Calculated properties

PBEsol gives ZnGa2Po2Te2 (C2, No. 5) a mixing enthalpy with respect to Fmm2 ZnGa2Po4 and Fmm2 ZnGa2Te4 of 0.823 meV atom⁻¹.